DFT results

| formula | space group | case | method | remark | result |
|---|---|---|---|---|---|
| cubic FeCoAl₂(110) | Fm3̄m | 6.0 Å thick film | PBEsol+DMFT | - | largest screened d-shell local moment in the paramagnetic phase 1.322 μB; largest instantaneous d-shell moment m_inst 2.035 μB; quasiparticle mass enhancement factor m*/mb 2.219 |
| tetragonal YRhAu₂(100) | I4/mmm | 4.0 Å thick film | mTASK | doubtful | N(E) within ~0.2 eV of EF 0.423 states/eV per atom |
| tetragonal LaAu₂ZnGa | I4̄m2 | - | r2SCAN+SOC | - | calculated Eg 0.00 eV |
| rhombohedral Ru₃Sn₂S₂ | R3̄m | Sn_Ru[0] defect, supercell size: 28 atoms | hybrid DFT (HSE06) | - | N(E) within ~0.4 eV of EF 0.372 states/eV per atom |
| tetragonal ordered Hf₂Ni₂AlSb₀.₅As₀.₅ | I4̄ | - | DFT (r2SCAN) | - | VRH shear modulus G 86.19 GPa; Young's modulus (Voigt–Reuss–Hill average) 215.1 GPa; mixing enthalpy with respect to I4̄2d Hf₂Ni₂AlSb and I4̄2d Hf₂Ni₂AlAs 8.239 meV/atom; Poisson's ratio (Voigt–Reuss–Hill average) 0.248; polycrystalline longitudinal sound velocity 5.174 km s⁻¹; transverse acoustic velocity vT in polycrystalline form 2.996 km s⁻¹ |
| V₂CSn MAX phase(112̄0) | - | 6.2 Å thick film | hybrid DFT (HSE06) | doubtful: it includes the strain energy of another functional's geometry | surface formation energy 2.10 J/m2 |
| trigonal ordered Na₀.₅Li₀.₅NbSe₂ | P3̄m1 | Vac_Na[0] defect, 32-atom cell, μi = μi(pure element) | DFT (r2SCAN) | - | energy of formation 1.24 eV |
| rhombohedral GeAs₂Te₄ | R3̄m | Ti_Ge defect, 1 out of 4 | r2SCAN+rVV10 | doubtful: the moment doesn't fit the electron count, so bands are partly filled on this k-mesh | total spin moment per cell 1.56 μB; max. atomic spin moment ms 1.185 μB |